Calculated properties

When CrLa2N3 in Immm is calculated with r2SCAN meta-GGA, the largest atom-resolved magnetic moment is 2.12 μB, the Js is 0.00 T, the abs(P(EF)) is 0.0 % and the FM stabilisation energy against the most favourable competing order is -167 meV per magnetic atom.

When RuCrSr3O7 in I4mm is calculated with r2SCAN meta-GGA, the largest atom-resolved magnetic moment is 1.98 μB, the Js is 0.01 T, the abs(P(EF)) is 95 % and the FM stabilisation energy against the most favourable competing order is -64 meV per magnetic atom.